First-principles data

orthorhombic PdSn4 (space group Ccce, orthorhombic), (100) plane strained biaxially by -2.25%, remaining dimensions unchanged / PET-OMat-S (machine-learned potential) / strain-induced change in total energy 10.79 meV/atom / half-trace of the in-plane stress tensor (compression negative) -3.168 GPa
rhombohedral In3GaO6 (space group R3, rhombohedral), (0001) plane strained biaxially by -3%, remaining dimensions unchanged / PET-OMAD-S (machine-learned potential) / strain-induced change in total energy 32.07 meV/atom / half-trace of the in-plane stress tensor (compression negative) -15.38 GPa
Ge4SSe3 (space group Pm), -0.8% biaxial strain in the (001) plane / rev-vdW-DF2 / strain-induced change in total energy 1.063 meV/atom / half-trace of the in-plane stress tensor (compression negative) -0.844 GPa
Ge2SSe3 (space group C2), +2% biaxial strain in the (100) plane, other dimensions held / revPBE / strain-induced change in total energy 0.916 meV/atom / half-trace of the in-plane stress tensor (compression negative) 0.474 GPa
rhombohedral GeBi2Te4 (space group R3m, rhombohedral), (0001) biaxial strain, ε = -3% / rVV10 / strain-induced change in total energy 12.66 meV/atom / half-trace of the in-plane stress tensor (compression negative) -2.034 GPa
aurous bromide, two-dimensional crystal, isotropic in-plane strain of +1% / r²SCAN / strain-induced change in total energy 0.430 meV/atom / mean in-plane stress (σxx + σyy)/2 (negative in compression) 0.184 N/m
Ba2PCl (space group R-3m), +1.6% uniaxial strain along [11-20], other dimensions held / revPBE+D3(BJ) / strain-induced change in total energy 1.529 meV/atom / σ (uniaxial, tension positive) 0.861 GPa
orthorhombic dizinc stannate (space group Pbam, orthorhombic), (001) biaxial strain, ε = +0.5% / PET-OMAD-S (machine-learned potential) / strain-induced change in total energy 0.447 meV/atom / half-trace of the in-plane stress tensor (compression negative) 1.231 GPa
AlVSe4, two-dimensional crystal, isotropic in-plane strain of +0.75% / PET-OMAD-S (machine-learned potential) / strain-induced change in total energy 0.809 meV/atom / mean in-plane stress (σxx + σyy)/2 (negative in compression) 0.509 N/m
tetragonal silicon(IV) oxide (space group I4/mmm, tetragonal), (001) biaxial strain, ε = +1% / PBE / strain-induced change in total energy 1.749 meV/atom / half-trace of the in-plane stress tensor (compression negative) 1.658 GPa
tetragonal magnesium difluoride, -4.5% uniaxial strain parallel to [100] / WC / strain-induced change in total energy 2.827 meV/atom / σ (uniaxial, tension positive) -1.883 GPa
ZnPbO2 (space group P4mm), -1% uniaxial strain along [100] / rev-vdW-DF2 / strain-induced change in total energy 0.021 meV/atom / σ (uniaxial, tension positive) -0.052 GPa